harmonic transition-state theory on r2SCAN+rVV10//rev-vdW-DF2 gives CH3OH* → CH3O* + H* on Mo(321) precovered with 3.6 N(CH3)2/nm² (slab cell with a surface area of 1.11 nm²) (remark: the same calculation in rev-vdW-DF2 missed its lab check on clean surfaces' barriers; any barrier to entering the layer is left out) a log10 of the reaction probability per collision from the gas (300 °C, if the layer doesn't block it) of -0.7.

harmonic transition-state theory on rev-vdW-DF2 predicts that SiH2Cl2* dissociation to SiH2Cl* + Cl* at the (100) surface of rhodium (remark: this method missed its lab check on barriers; it probably has a faster way to split; no saddle was found on the path; a reactant or product has no intact minimum; further bonds break past the saddle) has a log10 of the reaction probability per collision from the gas (300 °C) of 0.0.